First-principles data

r²SCAN run on In2Ga5P5Sb2 (space group No. 160), at 0.5 GPa finished: (V − V0)/V0 = -0.724 %